Computed values

tetragonal NpRhGa₅ in P4/mmm, no. 123 by DFT (r2SCAN) -> formation energy -0.57 eV per atom
NiAu in P4/nmm by DFT (r2SCAN) -> formation energy 0.09 eV per atom
1T-tin diselenide in P3̄m1, no. 164 by r2SCAN+rVV10 -> formation energy -0.44 eV per atom [measured: formation enthalpy = -125 kJ/mol (298 K)]
tetragonal Gd₂Mo₂O₇ in I4₁/a, no. 88 by r2SCAN+U -> formation energy -2.91 eV per atom